compound, space group, case, theory, result
orthorhombic Ge3SnZr2O9, Cmmm, under 12 GPa pressure, DFT (PBEsol), m_e* 0.36 m0
monoclinic FeCaSi2O6, C2/c, uniaxial strain ε = -2.25% along [001], PBEsol+U, net spin moment 0.40 μ_B/atom